Simulation summary

1. cubic yttrium oxide, F hopping between interstitial positions, path: the lowest for long-range travel, charge -1: DFT-r2SCAN (remark: a rival form or path lies close; not checked against measurements) pressure derivative of the migration barrier, dE_m/dP 2.8 Å3, biaxial strain sensitivity of the activation energy for migration, (001) plane, tension positive, signed minimum over orientations -70 meV/%, dE_m/dε for in-plane biaxial strain, (001) plane (ε > 0 in tension, max. over orientations) 29 meV/%, min. dE_m/dε over orientations (uniaxial stress ∥ [110], tensile ε > 0) -70 meV/%, max. dE_m/dε over orientations (uniaxial stress ∥ [110], tensile ε > 0) 29 meV/%
2. ferroelectric orthorhombic hafnium oxide, Fe hopping between interstitial positions, path: the lowest for long-range travel along one line, charge +3: DFT-HSE06 (remark: a change of spin could lower the barrier; a rival form or path lies close; not checked against measurements) pressure derivative of the migration barrier, dE_m/dP -2.6 Å3
3. α-quartz SiO2 (space group P3221), F migration by the interstitial mechanism, path: the lowest for long-range travel along one line, charge -1: DFT-r2SCAN (remark: a rival form or path lies close; not checked against measurements) pressure derivative of the migration barrier, dE_m/dP -5.2 Å3, strain derivative of the migration barrier for biaxial strain in the (001) plane (tensile positive) 46 meV/%, min. dE_m/dε over orientations (uniaxial stress ∥ [100], tensile ε > 0) -6 meV/%, max. dE_m/dε over orientations (uniaxial stress ∥ [100], tensile ε > 0) 32 meV/%
4. wurtzite aluminum nitride, S hopping between interstitial positions, path: the lowest for long-range travel within one plane, charge -2: DFT-r2SCAN (remark: depends on the cell's size; a rival form or path lies close; not checked against measurements) pressure derivative of the migration barrier, dE_m/dP 6.2 Å3, strain derivative of the migration barrier for biaxial strain in the (001) plane (tensile positive) 130 meV/%, min. dE_m/dε over orientations (uniaxial stress ∥ [100], tensile ε > 0) 14 meV/%, max. dE_m/dε over orientations (uniaxial stress ∥ [100], tensile ε > 0) 75 meV/%
5. molybdenum (space group Im-3m, #229), vacancy-assisted diffusion of substitutional Ti on Mo sites, path: the lowest for long-range travel: DFT-PBEsol (remark: a rival form or path lies close; this method missed its lab check) pressure derivative of the migration barrier, dE_m/dP 0.3 Å3, biaxial strain sensitivity of the activation energy for migration, (110) plane, tension positive, signed minimum over orientations -55 meV/%, dE_m/dε for in-plane biaxial strain, (110) plane (ε > 0 in tension, max. over orientations) 40 meV/%, min. dE_m/dε over orientations (uniaxial stress ∥ [100], tensile ε > 0) -5 meV/%, max. dE_m/dε over orientations (uniaxial stress ∥ [100], tensile ε > 0) 1 meV/%
6. C54-titanium disilicide, vacancy-assisted diffusion of substitutional Pt on Ti sites, path: the lowest for long-range travel along one line: RPBE (remark: a rival form or path lies close; not checked against measurements) pressure derivative of the migration barrier, dE_m/dP 9.7 Å3, strain derivative of the migration barrier for biaxial strain in the (001) plane (tensile positive) -130 meV/%, slope of the hopping barrier versus tensile strain for uniaxial loading along [100] -66 meV/%
7. tungsten (space group Im-3m, #229), vacancy-assisted diffusion of substitutional Sn on W sites, path: the lowest for long-range travel: RPBE (remark: the same calculation in PBEsol missed its lab check) pressure derivative of the migration barrier, dE_m/dP 1.0 Å3, biaxial strain sensitivity of the activation energy for migration, (110) plane, tension positive, signed minimum over orientations -81 meV/%, dE_m/dε for in-plane biaxial strain, (110) plane (ε > 0 in tension, max. over orientations) 61 meV/%, min. dE_m/dε over orientations (uniaxial stress ∥ [100], tensile ε > 0) -16 meV/%, max. dE_m/dε over orientations (uniaxial stress ∥ [100], tensile ε > 0) 8 meV/%
8. β-gallium oxide, Ni hopping between interstitial positions, path: the lowest for long-range travel along one line, charge +2: DFT-PBEsol (remark: a rival form or path lies close; not checked against measurements) pressure derivative of the migration barrier, dE_m/dP -3.9 Å3
9. cubic Sc2O3 (space group Ia-3), N migration by the vacancy mechanism, path: the lowest for long-range travel, on O's site, paired with a vacancy of O, charge +1: DFT-PBEsol (remark: a rival form or path lies close; not checked against measurements) pressure derivative of the migration barrier, dE_m/dP 3.9 Å3, biaxial strain sensitivity of the activation energy for migration, (001) plane, tension positive, signed minimum over orientations -135 meV/%, dE_m/dε for in-plane biaxial strain, (001) plane (ε > 0 in tension, max. over orientations) 13 meV/%, min. dE_m/dε over orientations (uniaxial stress ∥ [110], tensile ε > 0) -90 meV/%, max. dE_m/dε over orientations (uniaxial stress ∥ [110], tensile ε > 0) 19 meV/%
10. c-silicon, vacancy-assisted diffusion of substitutional In on Si sites, path: the lowest for long-range travel, charge 0: DFT-r2SCAN (remark: this method missed its lab check) pressure derivative of the migration barrier, dE_m/dP 0.3 Å3, biaxial strain sensitivity of the activation energy for migration, (001) plane, tension positive, signed minimum over orientations -12 meV/%, dE_m/dε for in-plane biaxial strain, (001) plane (ε > 0 in tension, max. over orientations) 10 meV/%, min. dE_m/dε over orientations (uniaxial stress ∥ [110], tensile ε > 0) -83 meV/%, max. dE_m/dε over orientations (uniaxial stress ∥ [110], tensile ε > 0) 85 meV/%
11. 4H-SiC (space group P63mc), B migration by the vacancy mechanism, path: the lowest for long-range travel within one plane, on Si's site, paired with a vacancy of Si, charge 0: DFT-r2SCAN (remark: a rival form or path lies close; not checked against measurements) pressure derivative of the migration barrier, dE_m/dP 14.0 Å3
12. Pt (space group Fm-3m), N migration by the interstitial mechanism, path: the lowest for long-range travel: RPBE (remark: the same calculation in PBEsol missed its lab check) pressure derivative of the migration barrier, dE_m/dP 2.0 Å3, biaxial strain sensitivity of the activation energy for migration, (111) plane, tension positive, signed minimum over orientations -102 meV/%, dE_m/dε for in-plane biaxial strain, (111) plane (ε > 0 in tension, max. over orientations) 8 meV/%, min. dE_m/dε over orientations (uniaxial stress ∥ [100], tensile ε > 0) -44 meV/%, max. dE_m/dε over orientations (uniaxial stress ∥ [100], tensile ε > 0) 73 meV/%
13. rhodium (space group Fm-3m, #225), C hopping between interstitial positions, path: the lowest for long-range travel: RPBE (remark: the same calculation in PBEsol missed its lab check) pressure derivative of the migration barrier, dE_m/dP 3.2 Å3, biaxial strain sensitivity of the activation energy for migration, (111) plane, tension positive, signed minimum over orientations -216 meV/%, dE_m/dε for in-plane biaxial strain, (111) plane (ε > 0 in tension, max. over orientations) -22 meV/%, slope of the hopping barrier versus tensile strain for uniaxial loading along [100] -19 meV/%
14. zincite (zinc oxide), Sn hopping between interstitial positions, path: the lowest for long-range travel within one plane, charge +2: DFT-r2SCAN (remark: a rival form or path lies close; not checked against measurements) pressure derivative of the migration barrier, dE_m/dP -3.0 Å3, strain derivative of the migration barrier for biaxial strain in the (001) plane (tensile positive) 56 meV/%, min. dE_m/dε over orientations (uniaxial stress ∥ [100], tensile ε > 0) 0 meV/%, max. dE_m/dε over orientations (uniaxial stress ∥ [100], tensile ε > 0) 44 meV/%
15. ordered Hf0.5Zr0.5O2 (space group Pc, #7), Ag hopping between interstitial positions, an ordered alloy, path: the lowest for long-range travel along one line, charge +2: DFT-r2SCAN (remark: a rival form or path lies close; not checked against measurements) pressure derivative of the migration barrier, dE_m/dP 3.9 Å3
16. α-beryllium oxide, F hopping between interstitial positions, path: the lowest for long-range travel within one plane, charge -1: DFT-HSE06 (remark: a rival form or path lies close; not checked against measurements) pressure derivative of the migration barrier, dE_m/dP 1.7 Å3, strain derivative of the migration barrier for biaxial strain in the (001) plane (tensile positive) 83 meV/%, min. dE_m/dε over orientations (uniaxial stress ∥ [100], tensile ε > 0) 31 meV/%, max. dE_m/dε over orientations (uniaxial stress ∥ [100], tensile ε > 0) 32 meV/%